{"compound": "BaAuInGa2", "space_group": "Imm2, orthorhombic", "method": "r2SCAN", "absolute value of the nuclear quadrupole coupling constant of indium [MHz]": 173, "highest In NQR frequency [MHz]": 28.8}
{"compound": "SrPt2GaGe", "space_group": "P4/nmm, tetragonal", "method": "r2SCAN", "absolute value of the nuclear quadrupole coupling constant of gallium [MHz]": 15.7, "highest Ga NQR frequency [MHz]": 7.83, "Vzz(Ge) [×10²¹ V/m²]": -6.81, "quadrupole asymmetry parameter for germanium": 0.00, "absolute value of the nuclear quadrupole coupling constant of germanium [MHz]": 32.3, "highest Ge NQR frequency [MHz]": 5.38}
{"compound": "LaCoSb2", "space_group": "I4/mmm", "method": "r2SCAN", "absolute value of the nuclear quadrupole coupling constant of cobalt [MHz]": 23.0, "highest Co NQR frequency [MHz]": 4.58}
{"compound": "Hf2Pd2AlSb", "space_group": "I-42d, tetragonal", "method": "r2SCAN", "absolute value of the nuclear quadrupole coupling constant of aluminum [MHz]": 0.895, "highest Al NQR frequency [MHz]": 0.269, "Vzz(Sb) [×10²¹ V/m²]": 1.87, "quadrupole asymmetry parameter for antimony": 0.00, "absolute value of the nuclear quadrupole coupling constant of antimony [MHz]": 24.6, "highest Sb NQR frequency [MHz]": 7.37}
{"compound": "C11H14BCoF4", "space_group": "Cc", "method": "r2SCAN+rVV10", "absolute value of the nuclear quadrupole coupling constant of boron [MHz]": 0.083, "highest B NQR frequency [MHz]": 0.046}
{"compound": "Mg2Rh3In2", "space_group": "R-3m", "method": "r2SCAN", "absolute value of the nuclear quadrupole coupling constant of indium [MHz]": 221, "highest In NQR frequency [MHz]": 36.8}
{"compound": "BaMgAgAl", "space_group": "R3m, rhombohedral", "method": "r2SCAN", "absolute value of the nuclear quadrupole coupling constant of magnesium [MHz]": 14.0, "highest Mg NQR frequency [MHz]": 4.19, "Vzz(Ag) [×10²¹ V/m²]": 13.6, "quadrupole asymmetry parameter for silver": 0.00, "Vzz(Al) [×10²¹ V/m²]": 0.77, "quadrupole asymmetry parameter for aluminum": 0.00}
{"compound": "LaTi2Ga4", "space_group": "I4/mmm", "method": "r2SCAN", "absolute value of the nuclear quadrupole coupling constant of titanium [MHz]": 7.28, "highest Ti NQR frequency [MHz]": 1.56, "Vzz(Ga) [×10²¹ V/m²]": -6.07, "quadrupole asymmetry parameter for gallium": 0.28, "absolute value of the nuclear quadrupole coupling constant of gallium [MHz]": 25.1, "highest Ga NQR frequency [MHz]": 12.7}
{"compound": "KScGeCl6", "space_group": "P-31c", "method": "r2SCAN+rVV10", "absolute value of the nuclear quadrupole coupling constant of scandium [MHz]": 0.425, "highest Sc NQR frequency [MHz]": 0.091, "Vzz(Ge) [×10²¹ V/m²]": 0.35, "quadrupole asymmetry parameter for germanium": 0.00, "absolute value of the nuclear quadrupole coupling constant of germanium [MHz]": 1.65, "highest Ge NQR frequency [MHz]": 0.275}
{"compound": "Rb2Li3AlO4", "space_group": "Ibam, orthorhombic", "method": "r2SCAN", "absolute value of the nuclear quadrupole coupling constant of aluminum [MHz]": 7.45, "highest Al NQR frequency [MHz]": 2.24, "Vzz(O) [×10²¹ V/m²]": 1.65, "quadrupole asymmetry parameter for oxygen": 0.69, "absolute value of the nuclear quadrupole coupling constant of oxygen [MHz]": 1.02, "highest O NQR frequency [MHz]": 0.285}
{"compound": "triple perovskite barium cobalt tantalate", "method": "r2SCAN+U", "absolute value of the nuclear quadrupole coupling constant of tantalum [MHz]": 213, "highest Ta NQR frequency [MHz]": 45.7}
{"compound": "La2ZnSnO6", "space_group": "R-3, rhombohedral", "method": "r2SCAN", "absolute value of the nuclear quadrupole coupling constant of zinc [MHz]": 4.07, "highest Zn NQR frequency [MHz]": 1.22, "Vzz(Sn) [×10²¹ V/m²]": 2.04, "quadrupole asymmetry parameter for tin": 0.00, "Vzz(O) [×10²¹ V/m²]": 5.21, "quadrupole asymmetry parameter for oxygen": 0.34}
{"compound": "Ra3InS4Cl", "space_group": "I4/mcm, tetragonal", "method": "r2SCAN+rVV10", "absolute value of the nuclear quadrupole coupling constant of sulfur [MHz]": 12.9, "highest S NQR frequency [MHz]": 6.50, "Vzz(Cl) [×10²¹ V/m²]": 0.35, "quadrupole asymmetry parameter for chlorine": 0.00, "absolute value of the nuclear quadrupole coupling constant of chlorine [MHz]": 0.699, "highest Cl NQR frequency [MHz]": 0.349}
{"compound": "K-struvite (KMgPO4·6H2O)", "method": "r2SCAN+rVV10", "absolute value of the nuclear quadrupole coupling constant of magnesium [MHz]": 4.06, "highest Mg NQR frequency [MHz]": 1.18, "Vzz(P) [×10²¹ V/m²]": -0.79, "quadrupole asymmetry parameter for phosphorus": 0.78}
{"compound": "GdFe2AsN", "space_group": "Cmcm, orthorhombic", "method": "r2SCAN", "absolute value of the nuclear quadrupole coupling constant of nitrogen [MHz]": 0.374, "highest N NQR frequency [MHz]": 0.317}
{"compound": "MgRuGe", "space_group": "I4mm, tetragonal", "method": "r2SCAN", "absolute value of the nuclear quadrupole coupling constant of ruthenium [MHz]": 44.6, "highest Ru NQR frequency [MHz]": 13.4, "Vzz(Ge) [×10²¹ V/m²]": -1.34, "quadrupole asymmetry parameter for germanium": 0.00, "absolute value of the nuclear quadrupole coupling constant of germanium [MHz]": 6.35, "highest Ge NQR frequency [MHz]": 1.06}
{"compound": "Mn2VTe4", "space_group": "C2/m, monoclinic", "method": "r2SCAN", "absolute value of the nuclear quadrupole coupling constant of vanadium [MHz]": 1.58, "highest V NQR frequency [MHz]": 0.328}
{"compound": "Ba2Cu2UTe5", "space_group": "C2/m, monoclinic", "method": "r2SCAN+rVV10", "absolute value of the nuclear quadrupole coupling constant of copper [MHz]": 8.16, "highest Cu NQR frequency [MHz]": 4.09}
{"compound": "CaSnO2S", "space_group": "P4mm, tetragonal", "method": "r2SCAN", "absolute value of the nuclear quadrupole coupling constant of sulfur [MHz]": 24.8, "highest S NQR frequency [MHz]": 12.4}
{"compound": "Ba2CuZn6Ga", "space_group": "R-3m, rhombohedral", "method": "r2SCAN", "absolute value of the nuclear quadrupole coupling constant of copper [MHz]": 3.38, "highest Cu NQR frequency [MHz]": 1.69, "Vzz(Zn) [×10²¹ V/m²]": -5.19, "quadrupole asymmetry parameter for zinc": 0.13, "absolute value of the nuclear quadrupole coupling constant of zinc [MHz]": 15.3, "highest Zn NQR frequency [MHz]": 4.58}
{"compound": "Y6C3OS2", "space_group": "C2/m, monoclinic", "method": "r2SCAN", "absolute value of the nuclear quadrupole coupling constant of sulfur [MHz]": 0.814, "highest S NQR frequency [MHz]": 0.439}
{"compound": "Ti2Pt2In", "space_group": "P4/mbm", "method": "r2SCAN", "absolute value of the nuclear quadrupole coupling constant of indium [MHz]": 130, "highest In NQR frequency [MHz]": 21.7}
{"compound": "Zr2Pd2AlBi", "space_group": "I-42d, tetragonal", "method": "r2SCAN", "absolute value of the nuclear quadrupole coupling constant of aluminum [MHz]": 0.922, "highest Al NQR frequency [MHz]": 0.277, "Vzz(Bi) [×10²¹ V/m²]": 3.98, "quadrupole asymmetry parameter for bismuth": 0.00, "absolute value of the nuclear quadrupole coupling constant of bismuth [MHz]": 40.6, "highest Bi NQR frequency [MHz]": 6.77}
{"compound": "NiPu2HfS5", "space_group": "Cmc21, orthorhombic", "method": "r2SCAN", "absolute value of the nuclear quadrupole coupling constant of hafnium [MHz]": 932, "highest Hf NQR frequency [MHz]": 191}